Simulation summary

According to r²SCAN, TiV2Ga3 (Cmmm) (uniaxial strain ε = -2.4% along [010]) has a longest Ga bond length in the first coordination shell of 2.779 Å and an average Poisson strain of 0.934 %.
At the r²SCAN level, SrGa4O7 (C2/c) (uniaxial strain ε = -0.75% along [010]) shows a longest Ga bond length in the first coordination shell of 1.888 Å and an average Poisson strain of 0.211 %.
At the r²SCAN level, GaAl2N3 (Immm) (ε_biax = +1.5% in the (010) plane) shows a longest Ga bond length in the first coordination shell of 2.120 Å and a relative change in the (010) interplanar spacing of -1.241 %.
At the r²SCAN level, Ga3NAs2 (I-4m2) (+1% biaxial strain in the (001) plane) (remark: doubtful: the result may have an error that comes from the set-up or the analysis) shows a longest Ga bond length in the first coordination shell of 2.397 Å.
At the HSE06 level, Cu2Ga2STe3 (C2) (ε_biax = +1% in the (001) plane) shows a longest Ga bond length in the first coordination shell of 2.647 Å and a relative change in the (001) interplanar spacing of -0.878 %.
According to HSE06, AlInGaBAs4 (Pm) (at 3 GPa) has a longest Ga bond length in the first coordination shell of 2.498 Å and a volumetric change of -3.520 %.
At the r²SCAN level, Ga2AlBP4 (Amm2) (uniaxial strain ε = -4.5% along [010]) shows a longest Ga bond length in the first coordination shell of 2.367 Å and an average Poisson strain of 1.041 %.
According to r2SCAN+D3(BJ), In3GaSe3S (Cm) (at 6 GPa) has a longest Ga bond length in the first coordination shell of 2.569 Å and a volumetric change of -12.63 %.
At the r²SCAN level, pyroxene-type BiGaO3 (uniaxial strain ε = -2.4% along [001]) shows a longest Ga bond length in the first coordination shell of 1.866 Å and an average Poisson strain of 0.622 %.
At the r²SCAN level, InGa3As2Sb2 (Amm2) shows a longest Ga bond length in the first coordination shell of 2.643 Å.
According to r2SCAN+D3(BJ), InGaS3 (Cmc21) has a longest Ga bond length in the first coordination shell of 2.329 Å.
At the r²SCAN level, Li2Ga (Cmcm) (uniaxial strain ε = -1% along [010]) shows a longest Ga bond length in the first coordination shell of 3.133 Å and an average Poisson strain of 0.188 %.
At the r²SCAN level, In2Ga2AsSb3 (Pmm2) (+2% biaxial strain in the (100) plane) shows a longest Ga bond length in the first coordination shell of 2.706 Å and a relative change in the (100) interplanar spacing of -1.125 %.
According to r²SCAN, ScIrGa2 (Cmcm) (uniaxial strain ε = +1.5% along [010]) has a longest Ga bond length in the first coordination shell of 3.245 Å and an average Poisson strain of -0.532 %.
According to r²SCAN, InGaSSe2 (Cc) (ε_biax = -1.5% in the (010) plane) has a longest Ga bond length in the first coordination shell of 2.450 Å and a relative change in the (010) interplanar spacing of 0.611 %.
According to r²SCAN, Sc3GaN4 (Cmmm) (-1.5% biaxial strain in the (010) plane) has a longest Ga bond length in the first coordination shell of 2.338 Å and a relative change in the (010) interplanar spacing of 1.426 %.